When an O atom (neighbours Zn at 1.95 Å (which has 4 O), Ga at 1.95 Å (5 O), In at 2.15 Å (5 O), Zn at 2.22 Å (4 O); 2.44 Å from the defect) at interstitial H (charge 0; as H on metal; nearest metals Zn at 1.6 Å, In at 2.0 Å, Zn at 2.5 Å, Zn at 2.7 Å and Ga at 3.0 Å) in amorphous InGaZnO4 is calculated with HSE06 on r2SCAN geometries (remark: a learned potential made the glass; the structure isn't a minimum in HSE06; this form is never the stable one in HSE06), the s-like net spin within the atom's PAW radius is 0.005 electrons and the atomic p spin population (PAW sphere) is 0.107 electrons.